Computed values

formula  symmetry  system  functional  calculated bandgap [eV]
NbTi3C2N2  I4/mmm  on the lattice of HfTi3C2N2  HISS  0.0